Cs3Bi3S3Te2Se (Cm)
functional: Hartree-Fock
remark: doubtful: it includes the strain energy of another functional's geometry
ΔE_mix vs. R3m CsBiSTe and R3m CsBiSSe: -5.773 meV/atom